## SrPdPuS3 (P21/m)
DFT (r2SCAN) results
ΔH_f: -1.7 eV/atom

## monoclinic Y6Si2C (P21/c)
DFT (r2SCAN) results
volume per atom: 25 Å³/atom

## tetragonal ScPd6Al (P4/mmm)
DFT (r2SCAN) results
volume per atom: 15 Å³/atom

## hexagonal Ta2PdGa3 (P63/mmc)
DFT (r2SCAN) results
distance between nearest gallium atoms: 2.48 Å
d_NN(Pd–Ga): 2.52 Å
distance between nearest tantalum atoms: 2.87 Å